| Crystal | Symmetry | Method | Remark | Heat of formation [eV atom⁻¹] |
|---|---|---|---|---|
| ZnCd2HgSe4 | Cm | DFT-LDA | - | -0.47 |
| Hf₂NbV₅S₁₂ | P1 | LAK | doubtful: it includes the strain energy of another functional's geometry | -1.15 |
| HfZr2S3Te3 | Cm | HSE06+D3(BJ) | - | -1.43 |
| Li2GeSSe2 | Cmc21 | PBEsol+D3 | - | -0.83 |
| Zn₃Ge₃P₃SbAs₂ | Cm | r²SCAN+SOC | doubtful: it includes the strain energy of another functional's geometry | -0.19 |
| Zn₂Cd₃S₂Te₃ | Imm2 | PET-MAD-S 1.6+D3(BJ) (machine-learned potential) | - | -0.67 |
| ZrPt₆Si₄ | P6̄m2 | r²SCAN+SOC | - | -0.77 |
| Zn₂Cd₂Se₃Te | Pm | AM05 | - | -0.46 |